rVV10 run on MnIrO4 in C2/m finished: minimum distance from Ir to any other atom = 2.027 Å